In0.25Al0.75N/In0.1875Al0.375Ga0.4375N on ZnO(0001); HSE06 + SOC; electron barrier from the first layer into the second -0.232 eV; computed first layer's gap 3.56 eV; computed second layer's gap 3.16 eV
β-(In$_{0.125}$Ga$_{0.875}$)$_2$O$_3$/β-Al$_{0.25}$In$_{0.5}$Ga$_{1.25}$O$_3$ heterojunction (substrate: β-Ga$_2$O$_3$(010)); a dielectric-dependent hybrid + SOC; electron barrier from the first layer into the second -0.0941 eV; computed first layer's gap 4.85 eV; computed second layer's gap 4.58 eV